Calculated properties

We ran MACE-MPA-0 (machine-learned potential) on a neutral iridium vacancy defect (VIr) (site 2 of 2) in Zr2MnIr2NiAl2 [No. 115] (32 atoms per supercell, pure elements as reference) and found that its formation energy is 1.6 eV.
When a neutral Fe vacancy in K2FeO6I [Fm-3m] (40-atom cell, from the pure elements) is calculated with LDA (remark: not the ground state; doubtful: it includes the strain energy of another functional's geometry), the formation energy is 6.0 eV.
When a neutral O interstitial in PtNb2Se6 [C2/m] (27-atom cell, from the pure elements) is calculated with PBEsol (remark: doubtful: it includes the strain energy of another functional's geometry), the formation energy is -0.5 eV.
We ran LDA on a neutral oxygen vacancy defect (VO) in K2MgC2O6 [No. 166] (44 atoms per supercell, pure elements as reference) (remark: doubtful: it includes the strain energy of another functional's geometry) and found that its formation energy is 5.5 eV.
We ran r²SCAN on neutral antisite bismuth on the gold sublattice (BiAu) (site 2 of 2) in AuBiO2 [No. 12] (32 atoms per supercell, pure elements as reference) and found that its formation energy is 0.4 eV.
When a neutral platinum vacancy defect (VPt) in Sc2Rh4Pt2B [No. 139] (36 atoms per supercell, pure elements as reference) is calculated with SevenNet-0 (machine-learned potential), the formation energy is 1.7 eV.
We ran HSE06 on a neutral tellurium vacancy defect (VTe) (site 2 of 2) in Cd2SeTe [No. 8] (32 atoms per supercell, pure elements as reference) (remark: doubtful: it includes the strain energy of another functional's geometry) and found that its formation energy is 2.6 eV.
We ran PBEsol on a neutral aluminum vacancy defect (VAl) in BaAlBO3F2 [No. 176] (48 atoms per supercell, pure elements as reference) and found that its formation energy is 12.6 eV.